Calculated properties

Formula & Space group & Method & Remark & Formation energy [eV per atom] \\
\hline
ZrTaNi$_2$Si$_4$ & P4mm, #99 & revTPSS & doubtful: it includes the strain energy of another functional's geometry & -0.69 \\